trigonal ordered Sc0.5Al0.5N (P3m1, trigonal), (11-20)-oriented surface, 6.7 Å thick film by DFT-PBE → electron affinity 2.2 eV